Calculated properties

According to WC, the (110) surface of BaAu2Si [I41/amd] (5.6 Å film) has a work function φ of 3.79 eV.

At the PBEsol level, the (11-20) surface plane of hexagonal ScMoC2 [P63/mmc] (4.7 Å thick layer) shows a surface energy of 2.93 J m-2.